crystal  symmetry  system  functional  remark  surface energy per unit area [J m⁻²]
KH2MnPO5  Pmn2_1, orthorhombic  (100) surface, 11.3 Å film  DFT (r2SCAN)  not the ground state  0.52
Cs2Te3  Cmc21  (110) surface, 20.6 Å film  DFT (r2SCAN)  -  0.15
Y4ScAg5  P4/mmm, tetragonal  (110) surface, 5.0 Å film  hybrid DFT (HSE06)  doubtful: it includes the strain energy of another functional's geometry  1.05
LaCo4B4  P4_2/n, tetragonal  (001) surface, 5.6 Å film  HISS  doubtful: it includes the strain energy of another functional's geometry  2.80
La3AuZn2  P4/mmm, tetragonal  (110) surface, 7.9 Å film  HISS  doubtful: it includes the strain energy of another functional's geometry  0.89
TiPtGe2  Pmc2_1, orthorhombic  (110) surface, 8.9 Å film  DFT-PBEsol  doubtful: the cells may differ in a second way, such as a distortion that only some of them made, so their differences needn't come from the stated change  1.13
Ca2CdAsSb  Cmc2_1, orthorhombic  (100) surface, 8.8 Å film  rSCAN  doubtful: it includes the strain energy of another functional's geometry  0.81
Ni5O8  C2/m  (100) surface, 4.5 Å film  vdW-DF2  not the ground state; doubtful: it includes the strain energy of another functional's geometry  0.84
zinc oxide  I4cm, tetragonal  (110) surface, 13.5 Å film  PBEsol+U  doubtful: it includes the strain energy of another functional's geometry  1.04
Al5P3As2  Cm  (010) surface, 3.9 Å film  HISS  doubtful: it includes the strain energy of another functional's geometry  0.79
BaCaSi  Pnma, orthorhombic  (100) surface, 4.2 Å film  DFT (r2SCAN)  -  0.55
Sc3IrGa5  P-62m  (10-10) surface, 22.8 Å film  r²SCAN+SOC  doubtful: it includes the strain energy of another functional's geometry  1.61